DFT results

| Formula | Symmetry | System | Method | Remark | Result |
|---|---|---|---|---|---|
| BiPd2Y5 | I4/mcm, no. 140 | - | r2SCAN | - | electrons outside the atoms per formula unit 0.21 |
| BiAgBaSe3 | P21/m, no. 11 | - | r2SCAN + SOC | The undoped crystal's own electrons and holes change the coefficient by 10 μV/K or more up to 10¹⁸ per cm³ at 600 K and up to 10¹⁹ at 900 K, and the second set's often at heavier doping and lower temperature too. Those values, of which some even have their sign reversed, hang on the gap, and on giving electrons and holes the same relaxation time. r2SCAN usually makes a gap too narrow. HSE06 gives these bands a gap of 1.00 eV | undoped conductivity over relaxation time (300 K) 1.9e-05 ×10¹⁸ per Ω m s |
| IrLa6Sb2 | P-62m, no. 189 | 193Ir Mössbauer spectrum | r2SCAN+rVV10 | - | quadrupole splitting (Ir) 3.61 mm/s; field gradient Vzz (Ir) 23.0 ×10²¹ V/m²; field gradient's asymmetry (Ir) 0.33 |
| double perovskite MoCaSr2O6 | - | cobalt incorporated on the molybdenum sublattice (CoMo), at the defect's most favorable μ limit | r2SCAN with HSE06 band edges | - | formation energy with Fermi level at valence band top (charge +1) 1.32 eV |